r²SCAN+rVV10 predicts that nitrogen incorporated on the oxygen sublattice (N(O)) (site 2 of 3) in orthorhombic Cs2LiMnO4 (space group Cmc21) (1 in 16) has a net spin moment of the cell of 7 μB and a largest spin moment on one atom of 1.529 μB.
MS-PBEl predicts that a neutral missing calcium atom (v(Ca)) (12-fold site) in monoclinic Ca5Ag (space group C2/m) (36-atom cell) has a density of states within about 0.4 eV of the Fermi level of 1.016 states/eV per atom.
DFT-HSE06 gives the (001) surface of TiCoAl (space group Cmcm) (4.0 Å film) a theoretical band gap of 0.0 eV.
DFT-PBEsol gives barium incorporated on the gadolinium sublattice (Ba(Gd)) (site 2 of 3) in monoclinic Gd3SbO3 (space group C2/m) (16.7% Ba) (remark: not the ground state) a density of states within about 0.4 eV of the Fermi level of 0.124 states/eV per atom, a spin polarisation near the Fermi level of 2.76 %, a net spin moment of the cell of 34.9 μB and a largest spin moment on one atom of 6.832 μB.
r²SCAN+D3(BJ)-ATM predicts that a neutral missing scandium atom (v(Sc)) (site 3 of 3) in monoclinic ordered YSc2.5In0.5N4 (space group C2/m) (32-atom cell, from the pure elements) has a defect formation energy of 9.8 eV.
DFT-r2SCAN gives niobium incorporated on the silicon sublattice (Nb(Si)) in Heusler MnCo2Si (1 in 8) a lattice constant a of 5.637 Å, a mean distance from the doped site to its 8 nearest neighbours of 2.484 Å and a change in volume per atom of 2.851 %.
r²SCAN-L predicts that platinum incorporated on the gold sublattice (Pt(Au)) (next to 4 In and 4 Sb) in trigonal Au3In3BiSb2 (space group P3m1) (1 in 12) (remark: doubtful) has a density of states within about 0.4 eV of the Fermi level of 0.425 states/eV per atom.
DFT-PBEsol predicts that indium incorporated on the germanium sublattice (In(Ge)) in tetragonal Mn2CoGe (space group P4/mmm) (1 in 8) has a lattice constant a of 3.599 Å, a lattice constant c of 3.632 Å, a mean distance from the doped site to its 12 nearest neighbours of 2.629 Å and a change in volume per atom of 1.818 %.
DFT-r2SCAN predicts that neutral indium on the zirconium site (In(Zr)) in cubic ZrIn6 (space group Fm-3m) (28-atom cell) has a density of states within about 0.4 eV of the Fermi level of 0.478 states/eV per atom.
GW (G0W0 from r²SCAN) gives HMnNiO3 (space group Cmc21) a theoretical widest gap near the Fermi level of 3.344 eV and a theoretical gap between filled and empty levels of 3.344 eV.
r²SCAN+D3(BJ) gives a sheet of trigonal Ca2PbI6 (space group P-31m) (3 layers) an electron affinity of 2.8 eV.
DFT-PBEsol gives tetragonal ScHfAg4 (110) (space group P4/mmm) (9.9 Å film) a density of states within about 0.2 eV of the Fermi level of 0.690 states/eV per atom.
DFT-PBEsol gives carbon incorporated on the arsenic sublattice (C(As)) in zinc-blende indium arsenide (1 in 16) (remark: doubtful) a substitution energy of 3.0 eV.
rVV10 gives a sheet of monoclinic Sb2SSeI2 (space group Pm) (1 layer) a theoretical band gap of 1.3 eV.
DFT-r2SCAN gives gold incorporated on the tin sublattice (Au(Sn)) in triclinic PbSnS2 (space group P-1) (1 in 8) (remark: doubtful: the cells may differ in a second way, such as a distortion that only some of them made, so their differences needn't come from the stated change) a substitution energy of 0.6 eV.
DFT-PBEsol predicts that zinc incorporated on the indium sublattice (Zn(In)) (site 2 of 3) in monoclinic In3Al2N3P2 (space group Cm) (1 in 9) has a substitution energy of 0.0 eV.